| crystal | space group | case | functional | result |
|---|---|---|---|---|
| Ba1 Hf1 N2 | P4/nmm | - | PET-OMAD-S (machine-learned potential) | bulk modulus B0 108 GPa |
| O8 Sr3 Ta1 V1 | R3m | - | HSE06 | computed min. direct gap 5.593 eV |
| Ni2 Rh1 Ta1 | I4/mmm | - | r2SCAN | ΔHf -0.40 eV per atom |
| NiAuBi2 | P-3m1 | - | PET-OMat-S (machine-learned potential) | mean atomic volume 23.1 Å³/atom |
| ordered Sr0.5Ca0.5CuGa | P-3m1 | - | MACE-MPA-0 (machine-learned potential) | bulk modulus B0 39 GPa |
| As2 La3 Sb1 | Immm | - | r2SCAN+SOC | computed energy band gap 0.00 eV |
| Co1 Ni3 Sc6 Zn2 | I4mm | (001)-plane biaxial strain: +1.6% | HSE06 | computed energy band gap 0.00 eV |
| TiAgCu4 | F-43m | - | r2SCAN-L | density of electronic states g(E) within roughly 0.2 eV on either side of the Fermi level 0.687 states/eV per atom |